When the N_O defect in cassiterite (stannic oxide) (N↑ − N↓ equivalent to 1 μB at q = +4 and 2 μB at q = +3, higher-lying local minimum at q = +4) is calculated with HISS (remark: it has rearranged away from the named sites; the same atoms are lower as another defect; one charge is never the lowest (negative U); an unsure charge correction; one vibration describes it poorly; such barriers missed their lab check, and real ones can be far lower), the classical barrier to hole trapping by the defect in charge state +3, from configuration-coordinate curves is 0.42 eV. When carbon interstitial close to the amorphous HfO2/amorphous InGaZn4O7 interface (4.3 Å into the amorphous HfO2 from interface 1, bonded to 3 O at charge +4, bonded to 1 Hf + 2 O at charge +2) is calculated with TASK (remark: one site in one model; one charge is only metastable; includes a wider rearrangement of the stack; not converged with the cell's size; the same calculation in HSE06 missed its lab check), the +4/+3 trap level above the valence band edge of amorphous InGaZn4O7 is 3.65 eV and the +4/+2 trap level above the valence band edge of amorphous InGaZn4O7 is 2.57 eV. We ran HISS on H_i near the a-SiO2/1L-MoS2 interface (depth 0.4 Å in 1L-MoS2 (from interface 2), 1 O neighbours at q = +1, 1 S neighbours at q = -1) (remark: one site in one model; a metastable level in HSE06; the same calculation in HSE06 missed its lab check) and found that its trap energy above the valence band of 1L MoS2, 0/-1 transition is 1.99 eV. When the band of the umbrella of CH3 bonded to Si (3 modes per cell) at the reacting site after the step S-H* + SiMe3(NMe2) → S-SiMe3* + HNMe2 on Ge(100)-(2×1) with coadsorbed SH and H (one pair per dimer, all SH along one edge of the dimer row) (lateral cell size 1.3 nm²) is calculated with PBEsol (remark: the product may have lower forms), the harmonic vibrational frequency (intensity-weighted average) is 1205 1/cm.